Simulation summary

formula & symmetry & case & functional & remark & result \\
\hline
V4Os3Co & P4/mmm & - & r2SCAN & - & magnetic moment per atom 0.5 Bohr magnetons per atom \\
In3GaSb4 & I212121 & - & r²SCANh & - & calculated band gap E_g 0.4 eV \\
Pt5S8Se2 & P-3m1 & at 2 GPa & HSE06+D3 & - & calculated minimum direct band gap 1.256 eV \\
TiAl7 & Fm-3m & - & OFR2 & - & E_f -0.1 eV per atom \\
YLuAl2O6 & P-3m1 & - & HSE06 & - & E_f -3.4 eV per atom \\
La2NiS4 & Fmmm & - & r2SCAN & - & magnetic moment per atom 0.0 Bohr magnetons per atom \\
Sc4Ir3 & R-3m & - & r2SCAN & - & density of states within about 0.2 eV of the Fermi energy 0.580 states/eV per atom; isotropic shear modulus μ (Hill approximation) 52.90 GPa; VRH-averaged elastic modulus E 140.6 GPa; C11 208.5 GPa; C12 102.8 GPa; C13 107.1 GPa \\
NaLiZnTe2 & P3m1 & - & HSE06 & - & theoretical density 4.389 g/cm^3; mean nearest-neighbour (NN) spacing 2.774 angstrom; lattice constant a 4.470 angstrom; lattice parameter c 7.663 angstrom; average distance from the Te site to its 4 nearest neighbors 2.734 angstrom \\
Fe3Pd4 & R3 & - & MACE-MPA-0 (machine-learned potential) & - & E_f 0.0 eV per atom \\
Ti3Cu2In3 & P-62m & - & TM & doubtful: it includes the strain energy of another functional's geometry & E_f -0.2 eV per atom \\
ScCo2Al5 & I4/mmm & - & PET-OMat-S (machine-learned potential) & - & atomic volume 15 Å^3/atom \\
Ag3Rh3Ir6Al4 & Cm & - & HSE06 & doubtful: it includes the strain energy of another functional's geometry & E_f -0.2 eV per atom \\